Calculated properties

At the LDA+U level, GeMg<sub>4</sub>O<sub>8</sub>Sn in P2/m, no. 10 (in the Mg<sub>4</sub>HfSnO<sub>8</sub> lattice) shows a calculated minimum direct energy gap of 2.372 eV.
At the GGA-PBE level, Ce<sub>2</sub>O<sub>8</sub>SiSn in I-4m2, no. 119 (biaxial ε<sub>∥</sub> = -1%, (110) plane) shows a total energy per atom referenced to zero strain of 1.554 meV per atom and a ⟨σ<sub>∥</sub>⟩ (tension positive) of -1.753 GPa.
At the GGA-PBE level, Mo<sub>7</sub>N<sub>8</sub>W in P-6m2, no. 187 (biaxial ε<sub>∥</sub> = +0.8%, (0001) plane) shows a V/N of 10.2 A^3/atom.
At the revTPSS level, LaFe3B4O12 in R32 (remark: not the ground state) shows a magnetization M of 0.75 μB per atom.
At the GGA-PBE level, CMo<sub>2</sub>N<sub>3</sub>Ti<sub>2</sub> in Imm2, no. 44 (+4.5% [001]/[100] shear strain) shows a D(E) averaged from about 0.2 eV below to about 0.2 eV above E<sub>F</sub> of 0.376 states/eV per atom, a total energy per atom referenced to zero strain of 10.80 meV per atom and a shear stress τ of 7.676 GPa.
At the GGA-PBE level, GaInN<sub>2</sub> in Cm, no. 8 shows a min. In–1NN distance of 2.132 Å and a maximum first-shell bond length around indium of 2.202 Å.
At the GGA-PBE level, Nb4TiN5 in I4/mmm shows a density of 7.677 g/cc, an average distance from each atom to its closest neighbor of 2.157 Å, a cell length a of 3.095 Å, a c lattice constant of 22.10 Å and an average of the 6 shortest interatomic distances from the Ti site of 2.147 Å.
According to GGA-PBEsol, HfS<sub>4</sub>Sn in Cmmm, no. 65 has an enthalpy of formation of -0.89 eV/atom.